Formula  Symmetry  System  Method  Remark  Result  measured
Al4As2O9  Pbam, orthorhombic  -  DFT (r2SCAN)  -  phonon thermal conductivity κph in the direction where it is highest, from the Boltzmann equation with r2SCAN at 300 K 21.44 W m⁻¹ K⁻¹  -
HfVO4  P2/c  temperature: 300  Boltzmann equation in the hybrid HSE06  without scattering by spins  Tr(κph)/3 at 300 K at the HSE06 level 8.42 W m⁻¹ K⁻¹; min. principal κL (300 K, BTE, HSE06) 6.20 W m⁻¹ K⁻¹; κL,max/κL,min at 300 K (HSE06, BTE) 1.61  -
indium(II) selenide  Pnnm, orthorhombic  -  G0W0 with spin-orbit coupling  -  theoretical band gap Eg 1.35 eV  InSe (ε and β): band gap = 1.25 eV (298 K, direct, approximate)
KCdAs  P4/nmm, tetragonal  -  DFT (r2SCAN)  -  theoretical direct band gap 0.66 eV  -
La6FeSn2  Fm-3m  -  r2SCAN, harmonic  -  r2SCAN frequency of the lowest optical mode at Γ (negative values denote imaginary frequencies) -18 1/cm; largest vibrational wavenumber at the Brillouin-zone centre (r2SCAN, LO shift omitted) 167 1/cm; lowest cell-doubling phonon frequency (r2SCAN, negative if imaginary) 33 1/cm; frequency of the leading phonon instability in r²SCAN (negative, 0 if no mode is unstable) -18 1/cm; highest r2SCAN phonon frequency 167 1/cm  -
BaSrMgAs2  Cmc21  -  hybrid DFT (HSE06)  -  theoretical direct band gap 1.71 eV  -
SrZn3O4  Cm, monoclinic  -  DD-r2SCANH with spin-orbit coupling  -  DD-r²SCANH direct–fundamental gap difference Eg,dir − Eg 0.00 eV  -
Sn2O(PO4)2  C2/m, monoclinic  -  DFT (r2SCAN)  -  cell volume per atom 12.4 Å³/atom  -
barium zinc tungstate  Fm-3m, cubic  -  r2SCAN with independent particles and HSE06's gap, at long wavelengths  -  Δn(ω→0) in the IPA 0.000; independent-particle refractive index in the long-wavelength limit 2.13  -
CsTlSiS3  C2/m, monoclinic  -  r2SCAN+rVV10  -  magnetization M 0.00 μB per atom  -
(01-12) Sr2(CN2)F2 surface  P-3m1, trigonal  -  DFT (r2SCAN)  -  specific surface energy 0.55 J/m^2  -
Ni2FeSbO6  R3, rhombohedral  -  r2SCAN+U  -  elastic shear modulus 93 GPa; modulus of elasticity in tension 241 GPa  -
ordered Sc1.5In0.5N  P6_3/mmc, hexagonal  -  DFT (r2SCAN)  -  cell volume per atom 15.2 Å³/atom  -
Al2CS  I-42d, tetragonal  -  r2SCAN+rVV10  -  theoretical direct band gap 2.03 eV  -
HfTaN  P3m1, trigonal  spin-orbit: if heavy  the Boltzmann equation for a metal (on r2SCAN's electron-phonon coupling, with PBEsol's spin-orbit correction)  -  intrinsic (phonon-limited) resistivity ρe-ph at T = 300 K (r²SCAN plus SOC correction, if any) 21.37 μΩ·cm; ρph(300 K) along the best-conducting direction (r2SCAN, SOC-corrected where applicable) 15.52 μΩ·cm; resistivity anisotropy ρ_max/ρ_min (r2SCAN, with any spin-orbit correction) 1.70; r2SCAN electron mean free path at 300 K, including any spin-orbit correction 13.8 nm; τ_Drude(300 K) 20.4 fs; electrical resistivity of a square nanowire 8 nm wide at 300 K (r2SCAN, with any SOC correction) 42.4 μΩ·cm  -
Pr2IrZn  P2_1/m, monoclinic  -  phonons alone in r2SCAN, at 300 K  -  electron MFP at 300 K from r²SCAN 2.9 nm  -
(10-10) BiCu3Mg2O6 surface  R-3c, rhombohedral  -  DFT (r2SCAN)  -  specific surface energy 0.87 J/m^2  -
AgRhS2  P2_1/m, monoclinic  -  hybrid DFT (HSE06)  -  Nv*K* for holes (HSE06) 4.6; HSE06 hole effective mass along the lightest direction 1.39 mₑ; HSE06 hole effective mass along the heaviest direction 2.50 mₑ; smallest HSE06 direct gap between the top two valence bands near the band edge 0.12 eV; assured hole Fermi surface complexity factor (HSE06) 3.7; assured m*_DOS,h (HSE06) 4.31 mₑ  -
Cr2Ta2O11  R-3m, rhombohedral  gap: G0W0, wavelength: 193, thickness: 500  DFT (r2SCAN)  -  theoretical Kane parameter Ep for the transition across the lowest direct bandgap 0.04 eV  -
(01-18) Ca3LaIn4 surface  R-3m, rhombohedral  -  r2SCAN+rVV10  -  work function Φ 3.17 eV  -
BaSn3O4  P-62c, hexagonal  -  r2SCAN+rVV10  -  conduction-band density of states effective mass 0.79 mₑ; valence-band DOS effective mass 1.88 mₑ; smallest vertical gap to the next band up among states near the conduction band edge 0.00 eV; electron effective mass in the lightest direction 0.74 mₑ; heaviest principal electron mass 0.77 mₑ; magnitude of the exchange splitting of the conduction band edge 0.00 eV  -
Hf2Sn  Pnma, orthorhombic  -  r2SCAN, for the best-conducting or the mean polarisation  above a zero of ε1 at 0.61 eV that is too damped to count  lowest plasmon excitation energy (polarization-averaged or polarized along the best-conducting direction) 17.29 eV  -
SrVTeO6  P312, trigonal  -  Boltzmann equation in the hybrid HSE06  -  fractional contribution of the wave-like channel to κph at T = 300 K (BTE, HSE06 force constants) 8.50 %; average fractional linewidth Γ/ω at T = 300 K from the HSE06 phonon BTE 3.27 %  -
TiP-type zirconium monoarsenide  P6_3/mmc, hexagonal  -  phonons alone in PBEsol, at 300 K  -  electron mean free path λ (300 K) 9.7 nm  -